HSE06 gives the (C_{Ge} + S_{Ge}) complex in Ge-I (at the measured lattice, charge +1, spin 1/2, about C3v symmetry, nucleus: Ge with 4 Ge at 2.45 Å, 5.76 Å from the atom with the most spin, mean of 3 alike) (remark: the isotropic part lacks core polarization) an isotropic ⁷³Ge hyperfine coupling a of -3.59 MHz and an axial ⁷³Ge hyperfine coupling b (A∥ = a + 2b) of -0.90 MHz.
DD-PBE0 on HSE06 geometries predicts that the (Ge_{La} + H_{i}) complex in hexagonal La2O3 [#164] (charge +1, spin 1/2, about Cs symmetry, nucleus: Ge with 4 O at 1.86 to 1.93 Å, part of the defect and with the most spin) (remark: this charge is never the stable one; the isotropic part lacks core polarization) has an isotropic ⁷³Ge hyperfine coupling a of -580 MHz and an axial ⁷³Ge hyperfine coupling b (A∥ = a + 2b) of -12.2 MHz.
HSE06 gives Ga on Ge's site next to Si on Ge's site in rutile GeO2 [P42/mnm] (charge +1, spin 1, about Cs symmetry, nucleus: Ge with 6 O at 1.82 to 1.98 Å, 1.98 Å from the atom with the most spin) (remark: the isotropic part lacks core polarization) an isotropic ⁷³Ge hyperfine coupling a of 3.62 MHz and an axial ⁷³Ge hyperfine coupling b (A∥ = a + 2b) of 0.13 MHz.
HSE06 gives a Ni_{Si} center in zinc-blende Si0.5Ge0.5 [#216] (an ordered alloy, charge +1, spin 1/2, about C3v symmetry, nucleus: Ge with 1 Ni at 2.34 Å and 3 Si at 2.39 to 2.43 Å, 2.34 Å from the atom with the most spin, mean of 3 alike) (remark: sensitive to the k-mesh; rough, as it's sensitive to the k-mesh; the isotropic part lacks core polarization) an isotropic ⁷³Ge hyperfine coupling a of -14.4 MHz and an axial ⁷³Ge hyperfine coupling b (A∥ = a + 2b) of -1.09 MHz.
r2SCAN on HSE06 geometries gives the (Ge_{Si} + P_{Si}) complex in β-Si3N4 (charge 0, spin 1/2, about C1 symmetry, nucleus: Ge with 4 N at 1.86 to 2.02 Å, part of the defect and with the most spin) (remark: this charge is never the stable one; the isotropic part lacks core polarization) an isotropic ⁷³Ge hyperfine coupling a of -686 MHz and an axial ⁷³Ge hyperfine coupling b (A∥ = a + 2b) of -11.7 MHz.
PBEsol on HSE06 geometries gives the (Ga_{Si} + Ge_{Si}) complex in α-quartz SiO2 (charge 0, spin 1/2, about C1 symmetry, nucleus: Ge with 4 O at 1.71 to 1.81 Å, part of the defect, 1.81 Å from the atom with the most spin) (remark: HSE06, which gave the structure, may spread the hole too far; the isotropic part lacks core polarization) an isotropic ⁷³Ge hyperfine coupling a of 14.0 MHz and an axial ⁷³Ge hyperfine coupling b (A∥ = a + 2b) of 0.27 MHz.
PBEsol on HSE06 geometries predicts that the (Ge_{Ga} + F_{i}) complex in α-GaN (charge +1, spin 1/2, about C1 symmetry, nucleus: Ge with 4 N at 1.89 to 1.91 Å, part of the defect, 4.11 Å from the atom with the most spin) (remark: this charge is never the stable one; the isotropic part lacks core polarization) has an isotropic ⁷³Ge hyperfine coupling a of 0.11 MHz and an axial ⁷³Ge hyperfine coupling b (A∥ = a + 2b) of -0.07 MHz.
HSE06 gives the (Ge_{Zr} + Si_{Zr}) complex in monoclinic ZrO2 (charge -1, spin 1/2, about C1 symmetry, nucleus: Ge with 3 O at 1.82 to 1.87 Å, part of the defect and with the most spin) (remark: this charge is never the stable one; the isotropic part lacks core polarization) an isotropic ⁷³Ge hyperfine coupling a of -1005 MHz and an axial ⁷³Ge hyperfine coupling b (A∥ = a + 2b) of -15.6 MHz.
r2SCAN on HSE06 geometries gives the (Cl_{O} + Ge_{Al}) complex in α-Al2O3 [#167] (charge +1, spin 1/2, about C1 symmetry, nucleus: Ge with 5 O at 1.83 to 2.21 Å and 1 Cl at 2.38 Å, part of the defect and with the most spin) (remark: this charge is never the stable one; the isotropic part lacks core polarization) an isotropic ⁷³Ge hyperfine coupling a of -1472 MHz and an axial ⁷³Ge hyperfine coupling b (A∥ = a + 2b) of -2.19 MHz.